Calculations on Al<sub>2</sub>FeF<sub>9</sub> in P-3m1, trigonal with r2SCAN+U (remark: has imaginary modes; without LO-TO splitting) yield a highest phonon wavenumber at q = 0 (without LO–TO splitting) of 746 cm-1.